Q: What does r2SCAN+rVV10 give for the reaction Si-H* + SiH3(NSi2H6) → Si-SiH3* + disilazane (ligand exchange on a hydrogen-ended surface) on Si(100)-2×1 fully terminated by H–Si–Si–H dimers (1.18 nm² cell) (remark: its k-points omit Γ, so the gap may be too wide)?
A: The lowest unoccupied orbital energy of the slab on the vacuum scale after the step, once any gaseous product has left is -3.57 eV.